Simulation summary

Q: What does PBE give for the (100) surface of InGa4 (P4/nbm) (11.4 Å film)?
A: The density of states within about 0.2 eV of the Fermi level is 0.424 states/eV per atom.